Computed values

Crystal; Functional; Remark; Activation energy for penetration of the sheet from the site where it lands [eV]
single Zn atom on freestanding pristine monolayer 1T-TiS2; RPBE on r2SCAN+rVV10 geometries; not checked against measurements; 2.12